Gd<sub>3</sub>AlCrS<sub>7</sub> (P1, triclinic), at 600 kelvin by r²SCAN → lattice contribution to the thermal conductivity along a within one grain of size 100 nm 0.76 W/(m·K), lattice contribution to the thermal conductivity along b within one grain of size 100 nm 0.61 W/(m·K), c-axis lattice thermal conductivity of a single 100 nm grain 0.61 W/(m·K)
FeHfCl6 (C2/c) by r2SCAN+U+rVV10 → net spin moment 0.0 μB per atom
copper pyroarsenate (C2/m, monoclinic) by r²SCAN → minimum As–O interatomic distance 1.66 Å, minimum Cu–O interatomic distance 1.91 Å
gamma-bismuth tungstate by HSE → optical dielectric constant 5.37, RI 2.32, birefringence 0.045, sub-gap reflectivity R 0.158, clamped-ion polarisability 17.7 Å³ per formula unit